formula, case, theory, remark, jump length across the barrier [angstrom], Δr_max of the glass atoms (initial to final state of the jump) [angstrom], saddle-point energy of that single hop relative to its higher-energy endpoint (lower-precision settings) [eV], saddle-point energy of that single hop relative to its lower-energy endpoint (lower-precision settings) [eV]
"P-doped silica glass (PSG, atomic P/Si = 1/8, Si32P4O74 supercell)", "one NH3 molecule, at one cell's bottleneck, in a ring of 8 Si and 8 O atoms, centred 1.89 Å from the nearest atom of the undisturbed glass, closest contact H to O 1.95 Å", r²SCAN+rVV10, the glass is a bond-switching model; a lower path may be missing, 2.3, 1.1, 0.40, 1.30